At the r²SCAN+U level, V$_{4}$O$_{5}$ (I4/m) shows a net magnetic moment of 0.0 μB per atom.
At the r²SCAN level, Ga$_{2}$CaO$_{4}$ (Fd$\bar{3}$m) shows a density of 4.93 g/cm³ and a cohesive energy of 5.10 eV/atom.
According to r²SCAN+U, Cr$_{2}$HoO$_{5}$ (P2$_{1}$/c) (remark: 4f moments left out) has a largest atomic moment of 2.29 μB, a magnetisation of 0.00 T and a lead of parallel spins over the best other order of -1.2 meV per magnetic atom.
At the r²SCAN+rVV10 level, SiSb$_{4}$ (P$\bar{3}$m1) shows a volume of 29 Å³ per atom.
At the HSE level, Cs3CI2 (R-3c) shows a computed band gap of 3.2 eV.
At the r²SCAN level, Cd3InCr8AsSe3S12 (P1) shows a shear modulus of 34 GPa and a Young's modulus of 89 GPa.
According to r²SCAN+U, Mo$_{3}$Al$_{2}$Fe$_{2}$Na$_{2}$O$_{16}$ (R3m) has a largest atomic moment of 3.83 μB, a magnetisation of 0.00 T and a lead of parallel spins over the best other order of -232.9 meV per magnetic atom.
At the fully quasi-harmonic phonons in HSE06 (with r²SCAN's k-mesh correction) level, corundum (Al$_{2}$O$_{3}$) shows a mean linear thermal expansion at 300 K in the full quasi-harmonic approximation by HSE06 of 5.7 10⁻⁶/K. Experimentally, it has a linear thermal expansion coefficient of 6.7 10⁻⁶/K (alumina substrate).
According to r²SCAN, ScSr$_{4}$HO$_{5}$ (R$\bar{3}$m) has a net magnetic moment of 0.0 μB per atom.
At the r²SCAN+rVV10 level, Ga$_{2}$ZnSiS$_{6}$ (P2) shows a density of 3.40 g/cm³, an energy above competing phases of 12 meV/atom and a cohesive energy of 3.94 eV/atom.
According to r²SCAN, GaPt$_{4}$Co$_{4}$ (I4/mmm) has a net magnetic moment of 1.0 μB per atom.
According to r²SCAN, Ca$_{4}$SiO$_{2}$ (P2/m) (remark: the magnetic order is undecided) has a largest atomic moment of 0.06 μB, a magnetisation of 0.02 T and a size of the spin polarisation at Fermi level of 1 %.
At the r²SCAN level, Ru$_{3}$O$_{8}$ (Cmmm) shows a bulk modulus of 164 GPa.
At the r²SCAN level, NaPdZn (P4/mmm) shows a volume of 21 Å³ per atom.
According to the RPA on a reaction (on r²SCAN's orbitals, with some energies from r²SCAN+U), MnBeF$_{6}$ (Cc) (reaction: cathode_Li) (remark: from its rivals and with the correction of another form of a product) has a mean voltage with Li down to 1.5 V by the RPA of 3.52 V.
According to r²SCAN+rVV10, HgGe$_{2}$Bi$_{2}$ (P1) has a net magnetic moment of 0.0 μB per atom.
At the r²SCAN+rVV10 level, Bi$_{4}$Ag$_{2}$PdLa$_{2}$ (Amm2) shows a net magnetic moment of 0.0 μB per atom.
According to r²SCAN, HfBaTe$_{2}$ (Pm) has a density of 6.43 g/cm³, an energy above competing phases of 47 meV/atom, a cohesive energy of 4.65 eV/atom and a states at Fermi level of 0.16 per eV per atom.
At the HSE level, CuSi$_{2}$N$_{3}$ (Imm2) shows a computed band gap of 3.1 eV.
According to r²SCAN, WIn$_{3}$O$_{6}$ (C222$_{1}$) has a net magnetic moment of 0.0 μB per atom.
At the r²SCAN+rVV10 level, PbGa$_{4}$NaSb$_{3}$ (P$\bar{4}$3m) shows a net magnetic moment of 0.0 μB per atom.
At the r²SCAN level, TiKO$_{2}$ (R$\bar{3}$m) shows a shear modulus of 64 GPa and a Young's modulus of 161 GPa.
According to r²SCAN, Ti3MoAl2 (P4/mmm) has a formation energy of -0.4 eV per atom.
At the r²SCAN level, MgPt3O6 (Cmmm) shows a formation energy of -1.1 eV per atom.